DFT results

ferroelectric Pca2_1 Hf$_{0.5}$Zr$_{0.5}$O$_2$(001) film sandwiched between Mo(110) electrodes under short-circuit conditions, 8 cation planes thick, ordered alloy, bcc Mo strained to fit the film, abrupt single-domain model, polarization counted from cubic fluorite, polarized from bottom to top, with one added O atom in the top electrode, one per 79 Å², neutral cell; r²SCAN+rVV10 (remark: not checked against measurements); closest O–Mo separation for the added O after ionic relaxation 1.99 Å